DFT results

amorphous In-Zn-O with In:Zn = 1:1, O atom (bonded to 2 In and 2 Zn; 2.59 Å from the defect) at an O vacancy holding one H (charge +1; as H on metal; the missing O was bonded to 4 In; nearest metals In at 2.1 Å, In at 2.2 Å, In at 2.8 Å, Zn at 3.2 Å and In at 3.2 Å); LAK on r²SCAN geometries (remark: such values missed their lab check; a learned potential made the glass; includes a lasting rearrangement of the glass); ¹⁷O C_Q: -3.28 MHz
low-density amorphous InGaZnO4 (5.53 g/cm³), O atom (bonded to 1 In, 1 Ga and 2 Zn; 3.78 Å from the defect) at an O vacancy holding two H (charge +2; as one H on metal and a hydroxyl; the missing O was bonded to 2 In and 1 Zn; nearest metals In at 2.1 Å, In at 2.1 Å, Zn at 2.6 Å, Zn at 3.6 Å and Zn at 3.6 Å); DFT (r2SCAN) (remark: such values missed their lab check; a learned potential made the glass); ¹⁷O C_Q: 3.42 MHz; electric-field-gradient (EFG) asymmetry η: 0.72
amorphous 4:2:3 indium-gallium-zinc oxide, O atom (bonded to 2 In, 1 Ga and 1 Zn; 3.75 Å from the defect) at interstitial H (charge +1; as a hydroxyl; nearest metals Zn at 2.5 Å, In at 2.6 Å, Ga at 2.6 Å, In at 3.3 Å and Ga at 3.4 Å); HSE06 on r²SCAN geometries (remark: such values missed their lab check; a learned potential made the glass; includes a lasting rearrangement of the glass); ¹⁷O C_Q: -2.17 MHz
amorphous In-Ga oxide (In:Ga = 1:1), O atom (bonded to 1 In and 2 Ga at 1.84 to 2.08 Å), defect-free, quenched sample 4; LAK on r²SCAN geometries (remark: such values missed their lab check; a learned potential made the glass); ¹⁷O C_Q: 5.11 MHz
amorphous Ga2O3, O atom (bonded to 3 Ga at 1.82 to 1.86 Å), defect-free, quenched sample 3; r²SCAN with semicore states (remark: such values missed their lab check; a learned potential made the glass); ¹⁷O C_Q: 4.93 MHz
amorphous In-Ga oxide (In:Ga = 1:2), O atom (bonded to 2 In and 1 Ga; to 2 In and 2 Ga without the defect; 3.42 Å from the defect) at an O vacancy (charge +2; the missing O was bonded to 1 In and 2 Ga; nearest metals In at 1.9 Å, Ga at 2.0 Å, Ga at 2.1 Å, In at 3.3 Å and In at 3.4 Å); HSE06 on r²SCAN geometries (remark: such values missed their lab check; a learned potential made the glass; includes a lasting rearrangement of the glass); ¹⁷O C_Q: 3.80 MHz
amorphous 5:1:6 indium-gallium-zinc oxide, O atom (bonded to 1 Ga and 3 Zn; 3.02 Å from the defect) at interstitial H (charge -1; as a hydroxyl; nearest metals Zn at 2.4 Å, Ga at 2.5 Å, Zn at 2.6 Å, In at 2.8 Å and In at 3.0 Å); DFT (r2SCAN) (remark: such values missed their lab check; a learned potential made the glass; it may ionize in a larger cell; metals trap two of the electrons, and in HSE06 such forms are almost never as stable as charge +1); ¹⁷O C_Q: -3.36 MHz; electric-field-gradient (EFG) asymmetry η: 0.69
amorphous In-Ga-Zn oxide (In:Ga:Zn = 1:3:6), O atom (bonded to 2 Ga and 1 Zn; 3.07 Å from the defect) at interstitial H (charge -1; as H on metal; nearest metals Zn at 1.7 Å, In at 1.9 Å, Zn at 2.8 Å, Zn at 2.9 Å and Zn at 3.2 Å); HSE06 on r²SCAN geometries (remark: such values missed their lab check; a learned potential made the glass; usually not the lowest form at this charge); ¹⁷O C_Q: 6.05 MHz
amorphous 5:1:3 indium-gallium-zinc oxide, O atom (bonded to 3 In and 1 Zn; 3.55 Å from the defect) at interstitial H (charge -1; as a hydroxyl; nearest metals Zn at 2.6 Å, In at 2.8 Å, In at 2.9 Å, In at 3.1 Å and In at 3.1 Å); LAK on r²SCAN geometries (remark: such values missed their lab check; a learned potential made the glass; metals trap two of the electrons, and in HSE06 such forms are almost never as stable as charge +1; includes a lasting rearrangement of the glass; the sign means little, as η is near 1); ¹⁷O C_Q: 2.34 MHz
amorphous 10:1:1 indium-gallium-zinc oxide, O atom (bonded to 4 In; 3.51 Å from the defect) at an O vacancy holding one H (charge +1; as H on metal; the missing O was bonded to 4 In; nearest metals In at 2.2 Å, In at 2.2 Å, In at 2.3 Å, In at 2.3 Å and In at 3.4 Å); DFT (r2SCAN) (remark: such values missed their lab check; a learned potential made the glass); ¹⁷O C_Q: 1.98 MHz; electric-field-gradient (EFG) asymmetry η: 0.81
amorphous 1:1:2 indium-gallium-zinc oxide, O atom (bonded to 2 In, 1 Ga and 1 Zn; 3.37 Å from the defect) at interstitial H (charge -1; as a hydroxyl; nearest metals Zn at 2.3 Å, Zn at 2.3 Å, Ga at 2.5 Å, Ga at 2.8 Å and In at 3.0 Å); HSE06 on r²SCAN geometries (remark: such values missed their lab check; a learned potential made the glass; metals trap two of the electrons, and in HSE06 such forms are almost never as stable as charge +1); ¹⁷O C_Q: 2.45 MHz
amorphous In2O3, O atom (bonded to 3 In; 3.38 Å from the defect) at an O vacancy (charge 0; the missing O was bonded to 4 In; nearest metals In at 1.6 Å, In at 1.8 Å, In at 2.4 Å, In at 2.5 Å and In at 3.7 Å); HSE06 on r²SCAN geometries (remark: such values missed their lab check; a learned potential made the glass); ¹⁷O C_Q: 5.27 MHz
amorphous In-Ga-Zn oxide (In:Ga:Zn = 4:1:1), O atom (neighbours Zn at 1.94 Å (which has 4 O), Zn at 1.95 Å (4 O), In at 2.02 Å (3 O); 2.99 Å from the defect) at an O vacancy holding one H (charge -1; as H on metal; the missing O was bonded to 3 In and 1 Ga; nearest metals In at 2.2 Å, In at 2.2 Å, Ga at 2.6 Å, In at 2.9 Å and In at 3.0 Å); DFT (r2SCAN) (remark: such values missed their lab check; a learned potential made the glass; metals trap two of the electrons, and in HSE06 such forms are almost never as stable as charge +1; includes a lasting rearrangement of the glass; the sign means little, as η is near 1); ¹⁷O C_Q: 4.09 MHz; electric-field-gradient (EFG) asymmetry η: 0.95
amorphous 3:1:2 indium-gallium-zinc oxide, O atom (bonded to 1 In, 1 Ga and 2 Zn at 1.93 to 2.25 Å), quenched, defect-free, sample ID 6; HSE06 on r²SCAN geometries (remark: such values missed their lab check; a learned potential made the glass); ¹⁷O C_Q: 1.65 MHz
amorphous In-Ga-Zn oxide (In:Ga:Zn = 1:1:4), O atom (bonded to 2 Ga and 1 Zn at 1.79 to 2.10 Å), defect-free, quenched sample 2; LAK on r²SCAN geometries (remark: such values missed their lab check; a learned potential made the glass); ¹⁷O C_Q: 4.39 MHz
amorphous In-Zn-O with In:Zn = 1:3, O atom (bonded to 2 In and 1 Zn; 3.19 Å from the defect) at interstitial H (charge +1; as a hydroxyl; nearest metals Zn at 2.4 Å, Zn at 2.5 Å, Zn at 2.6 Å, In at 2.7 Å and Zn at 2.8 Å); DFT (r2SCAN) (remark: such values missed their lab check; a learned potential made the glass; includes a lasting rearrangement of the glass; the sign means little, as η is near 1); ¹⁷O C_Q: 3.89 MHz; electric-field-gradient (EFG) asymmetry η: 0.96
amorphous 2:2:1 indium-gallium-zinc oxide, O atom (bonded to 3 In; 3.95 Å from the defect) at interstitial H (charge -1; as H on metal; nearest metals In at 1.8 Å, In at 2.0 Å, Ga at 2.8 Å, In at 3.1 Å and Zn at 3.2 Å); LAK on r²SCAN geometries (remark: such values missed their lab check; a learned potential made the glass; usually not the lowest form at this charge); ¹⁷O C_Q: 4.28 MHz
amorphous 2:1:1 indium-gallium-zinc oxide, O atom (bonded to 2 In and 1 Zn; 2.81 Å from the defect) at an O vacancy (charge +2; the missing O was bonded to 2 In and 1 Zn; nearest metals In at 2.2 Å, Zn at 2.4 Å, In at 2.4 Å, In at 3.1 Å and Zn at 3.2 Å); DFT (r2SCAN) (remark: such values missed their lab check; a learned potential made the glass); ¹⁷O C_Q: 3.02 MHz; electric-field-gradient (EFG) asymmetry η: 0.70
amorphous In-Zn-O with In:Zn = 2:1, O atom (bonded to 3 In and 1 Zn; to 2 In and 1 Zn without the defect; 2.97 Å from the defect) at an O vacancy holding one H (charge -1; as H on metal; the missing O was bonded to 3 In; nearest metals In at 1.5 Å, In at 2.1 Å, In at 2.4 Å, Zn at 2.4 Å and In at 3.6 Å); LAK on r²SCAN geometries (remark: such values missed their lab check; a learned potential made the glass; it may ionize in a larger cell; metals trap two of the electrons, and in HSE06 such forms are almost never as stable as charge +1; includes a lasting rearrangement of the glass); ¹⁷O C_Q: -1.50 MHz
amorphous 1:2:1 indium-gallium-zinc oxide, O atom (bonded to 4 Zn; 3.66 Å from the defect) at an O vacancy holding one H (charge -1; as H on metal; the missing O was bonded to 3 Ga; nearest metals In at 1.6 Å, Zn at 1.7 Å, In at 2.6 Å, Ga at 2.7 Å and Zn at 3.9 Å); DFT (r2SCAN) (remark: such values missed their lab check; a learned potential made the glass; metals trap two of the electrons, and in HSE06 such forms are almost never as stable as charge +1); ¹⁷O C_Q: -2.35 MHz; electric-field-gradient (EFG) asymmetry η: 0.59